At the transition-state theory on optB88-vdW//r2SCAN+rVV10 level, the reaction HfCl4 → HfCl3* + Cl* at a full inhibitor layer of butylamine (bound by BuNH2 → C4H10N* + ½ H2; 6.1 per nm²), less one molecule per cell, on bare W(110) (1.48 nm² cell, gas at 10 Pa) (remark: not checked against measurements; from a constrained structure, not a true saddle; the inhibitors move aside, over an unknown barrier; the top may be a constrained point on the way into the layer; with estimated vibrations) shows a log10 of the rate constant from the adsorbed state in s⁻¹ at 250 °C of -8.9.
At the harmonic transition-state theory on r2SCAN+rVV10//rev-vdW-DF2 level, the elementary step NH2N* + * → NH2* + N* on Mo(321) (remark: the same calculation in rev-vdW-DF2 missed its lab check on barriers) shows a log₁₀ of the forward rate constant kf (s⁻¹) at 200 °C of 8.0, a log₁₀ of the forward rate constant kf (s⁻¹) at 300 °C of 9.0, a log₁₀ of the forward rate constant kf (s⁻¹) at 400 °C of 9.7 and a base-10 logarithm of the per-site reverse rate constant in s⁻¹ at 300 °C and unit coverages of -14.1.
At the transition-state theory on rev-vdW-DF2//r2SCAN+rVV10 level, the reaction AcOH* → AcOH at a full inhibitor layer of acetic acid (bound by AcOH + OH* → C2H3O2* + H2O; 3.9 per nm²) on amorphous Ta2O5 film surface with an areal OH density of 4.7/nm² (lateral cell area: 1.27 nm²) (remark: r2SCAN+rVV10 missed its lab check on layers' densities and losses; an unconfirmed saddle; one patch of a glass that a learned potential made; the loss may only thin the layer; the saddle may be that of another motion; the slab has a lower form; with estimated vibrations) shows a log10 of the site-normalised net rate (s⁻¹) at 150 °C, parallel reactions not considered of 2.3, a log10 of the site-normalised net rate (s⁻¹) at 250 °C, parallel reactions not considered of 4.4, a log10 of the site-normalised net rate (s⁻¹) at 350 °C, parallel reactions not considered of 5.9 and a log10 of the site-normalised net rate (s⁻¹) at 450 °C, parallel reactions not considered of 7.0.
At the transition-state theory on r2SCAN+rVV10 level, the reaction C5H7O2* + H2O → Hacac + OH* at a full inhibitor layer of acetylacetone (enol) (bound by Hacac → C5H7O2* + ½ H2; 2.5 per nm²) on bare Ru(0001) (1.57 nm² cell, gas at 10 Pa) (remark: this method missed its lab check on layers' densities and losses; a higher saddle may lie on the way; the loss may only thin the layer) shows a log10 of the site-normalised net rate (s⁻¹) at 150 °C, parallel reactions not considered of -6.2, a log10 of the site-normalised net rate (s⁻¹) at 250 °C, parallel reactions not considered of -3.4, a log10 of the site-normalised net rate (s⁻¹) at 350 °C, parallel reactions not considered of -1.5 and a log10 of the site-normalised net rate (s⁻¹) at 450 °C, parallel reactions not considered of -0.6.
According to LAK on r2SCAN geometries, a Ga atom (bonded to 4 O; 2.63 Å from the defect) at an O vacancy holding one H (charge +1; as H on metal; the missing O was bonded to 2 Ga and 2 Zn; nearest metals Zn at 1.6 Å, Zn at 2.2 Å, Ga at 2.3 Å, Ga at 2.6 Å and Ga at 3.5 Å) in amorphous InGaZnO4 (cooled at 3 K/ps) (remark: such values missed their lab check; a learned potential made the glass) has a NQCC C_Q for Ga-71 of -20.8 MHz.
According to HISS, Ga on the Hf site (Ga_Hf) in HfZrO4 [Pc, No. 7] (net spin moment: 2 μB for charge +1, 1 μB for charge 0, metastable defect configuration for charge +1) (remark: the same atoms are lower as another defect; such values missed their lab check) has an emission linewidth at 0 K for electron capture by the +1 charge state of 0.55 eV.
At the r2SCAN+rVV10 level, the reaction C5H9O2* + H2 → tBuCOOH + H* at a full inhibitor layer of pivalic acid (bound by tBuCOOH + OH* → C5H9O2* + H2O; 2.8 per nm²) on amorphous SiO2 film surface with an areal OH density of 4.1/nm² (lateral cell area: 1.45 nm²) (remark: one patch of a glass that a learned potential made; the slab has a lower form) shows a transition-state Bader charge of the reacting Si atom of 3.30 e.
At the r2SCAN+rVV10 level, the reaction Si-O + HCl → Si-Cl + H-O of one molecule with one Si-O bond in amorphous Si2N2O (at one 1.63 Å bond picked for a low transition state and for a low product, with the attacked Si bonded to 3 O and 1 N, and the leaving O to 2 Si at an angle of 120° to the bond, before the molecule comes) (remark: a learned potential made the glass) shows a q_Bader(attacked Si) of 3.19 e and a net Bader charge on the departing O of -1.62 e.
At the transition-state theory on rev-vdW-DF2//r2SCAN+rVV10 level, MoO2Cl2 adsorbed on a full inhibitor layer of HCOOH (bound by HCOOH + OH* → CHO2* + H2O; 4.5 per nm²), less one molecule per cell, on amorphous Al2O3 film surface with an areal OH density of 7.2/nm² (lateral cell area: 1.11 nm²) (remark: not checked against measurements; one patch of a glass that a learned potential made; the slab has a lower form; with estimated vibrations) shows an Arrhenius activation energy for molecular desorption (400 °C) of 0.59 eV, a lg(k_des/s⁻¹), molecular desorption, T = 250 °C of 11.6 and a lg(k_des/s⁻¹), molecular desorption, T = 400 °C of 12.9.
At the rev-vdW-DF2 level, the band of the symmetric Hf-Cl stretch of Cl bonded to Hf (one mode per cell) at the reacting site after the step Si-H* + HfCl4 → Si-HfCl3* + HCl on H-passivated Si(110) surface with one H bonded to each top-layer Si (lateral cell size 1.3 nm²) (remark: the product may have lower forms) shows an average length of the bonds undergoing the stretching vibration of 2.312 angstrom.
At the TASK on r2SCAN geometries level, Ge (Fd-3m) doped with 0.463 at.% substitutional Sn (2.0×10²⁰ cm⁻³) (periodic dopants in the neutral charge state, undoped r2SCAN lattice vectors, spin-orbit effects omitted, bottom of the conduction band taken at L) (remark: not checked against measurements) shows a doped-to-undoped conduction band velocity ratio at the filling level for one electron per dopant, corrected for supercell band folding of 1, a fraction of spectral weight remaining in the unfolded conduction band at the one-electron-per-dopant filling level of 99 %, a Sn contribution to the conduction band at the energy reached by filling it with one electron per dopant of 0.3 % and a contribution of the replaced host atom to the conduction band before doping, at the Fermi level for one electron per dopant of 0.5 %.
At the transition-state theory on r2SCAN+rVV10 level, the reaction SiMe3* → SiMe2* + Me* (further dissociation; following SiMe3(NMe2) → SiMe3* + NMe2*; the grafted Si is bonded to three Cu of the surface) on uncovered Cu(111) surface (0.88 nm² slab cell) (remark: not checked against measurements) shows a base-10 logarithm of the barrier-crossing rate constant in s⁻¹ at 100 °C of -1.3, a base-10 logarithm of the barrier-crossing rate constant in s⁻¹ at 200 °C of 1.7, a base-10 logarithm of the barrier-crossing rate constant in s⁻¹ at 300 °C of 3.7 and a base-10 logarithm of the barrier-crossing rate constant in s⁻¹ at 400 °C of 5.1.
According to HSE06-D3//r2SCAN+rVV10, SiH3(NMe2) adsorbed on hydroxylated bixbyite In2O3(111), with 3.4 bridging OH per nm² (coverage 0.56 per nm², intact) (remark: not checked against measurements; a bond of the surface opens) has an adsorption energy, negative when adsorption is favourable of -1.63 eV.
According to r2SCAN+rVV10, polar orthorhombic (Pca21) HfO2 with Y on 3.12% of the cation sites and Ta on 3.12% of the cation sites (stress-free, one quasi-random Hf30YTaO64 cell, uniform polarization reversal with oxygen crossing the cation planes, through Pbcm) (remark: not checked against measurements) has a ferroelectric switching energy barrier of 164.6 meV per formula unit, an energy difference between the reversed and initial states at fixed dopant positions of 0.2 meV per formula unit and a spontaneous polarisation along c, taken as half the switched charge of 68.0 μC/cm².
According to r2SCAN with half a core hole, an O atom (neighbours Zn at 1.91 Å (which has 4 O), In at 2.14 Å (6 O), In at 2.18 Å (5 O), In at 2.25 Å (6 O)) in amorphous mixed oxide of indium, gallium and zinc in the atomic proportions 2:2:1 (melt-quench model no. 1, without defects, 1 eV smearing, energy calibration from the experimental ZnO peak position) (remark: such values missed their lab check; a learned potential made the glass) has an O K-edge absorption onset at a cross section of 0.25 Mb of 531.54 eV, a normalized first moment of the O K-edge XAS spectrum over 528–548 eV of 538.89 eV, a 1st peak energy in O K-XANES (of 3 peaks) of 533.6 eV, an O K-edge photoabsorption peak location (no. 2 of 3) of 538.5 eV and an oxygen K-edge NEXAFS peak position (3rd peak out of 3) of 546.5 eV.
At the PBEsol on HSE06 geometries level, interstitial C next to interstitial H in C [Fd-3m] (charge 0, spin 1/2, about Cs symmetry, nucleus: C with 4 C at 1.44 to 1.58 Å, 2.23 Å from the atom with the most spin, mean of 2 alike) shows an A_iso(¹³C) of 61.9 MHz, an axial component b of the carbon-13 hyperfine tensor (A∥ = a + 2b) of 5.72 MHz and a net unpaired spin inside the atomic Voronoi polyhedron of 0.043 electrons.
At the r2SCAN on PBEsol geometries level, anti-site disordering in IrSi [Pnma, No. 62] (degree of long-range order η = 0.90, 1 for perfect order, 0 for a random alloy) (remark: a cell changed shape, which a film might not allow) shows an approximate Si share of the projected DOS at the Fermi level of 11 % and an approximate Ir share of the projected DOS at the Fermi level of 89 %.
According to r2SCAN-D4//ωB97X-D3(BJ), the gas-phase dissociative electron attachment e⁻ + HfCl2I → HfCl2 + I⁻ (remark: not checked against measurements) has a reaction threshold energy from thermochemistry at 0 K of 0.88 eV.
According to r2SCAN+rVV10, the band of the N-H stretch of hydrogen-bonded NH bonded to Hf and Si (one mode per cell) at the reacting site after the step N-H* + Hf(MeCp)2Me(OMe) → N-Hf(MeCp)2(OMe)* + CH4 on β-Si3N4(0001) with 6.0 NH2 and 6.0 NH per nm² (1.5 nm² cell) (remark: such values missed their lab check in r2SCAN+rVV10; the product may have lower forms; rough for a hydrogen-bonded group) has a Morse-estimated fundamental ν01 of 3134 cm⁻¹.
At the ωB97M-V//ωB97X-D3(BJ) level, gaseous Co(O)H2 (name: dihydridooxocobalt) (remark: a species has a lower, rearranged form; the neutral has a lower form) shows a ground-state 2S + 1 value of 2.
According to transition-state theory on ωB97M-V//r2SCAN+rVV10, the reaction O-H* + MoOF4 → O-MoOF3* + HF on amorphous HfO2 film surface with an areal OH density of 6.7/nm² (lateral cell area 1.19 nm², under 10 Pa of gas) (remark: r2SCAN+rVV10 missed its lab check on sticking probabilities; one patch of a glass that a learned potential made; the products lie above the transition state; the saddle covers only part of the step) has a log kb (base 10, backward reaction, s⁻¹) at 250 °C of 12.3 and a log10 of the reactive sticking probability at 250 °C of 0.0.
At the CCSD(T)//ωB97X-D3(BJ) level, the gas-phase dissociation HfF(NMe2) → HfF + NMe2 (remark: not checked against measurements) shows a dissociation energy at 0 K of 3.99 eV.
At the CCSD(T)//ωB97X-D3(BJ) level, the gas-phase dipolar dissociation e⁻ + CoS → Co⁺ + S⁻ + e⁻ (remark: not checked against measurements) shows a reaction threshold energy from thermochemistry at 0 K of 9.19 eV.
At the LAK level, Ta5B6 [Cmmm, No. 65] (geometry optimized at the r²SCAN level, axis convention a < c < b) shows a vF (Fermi-surface average) of 7.40 ×10⁵ m/s.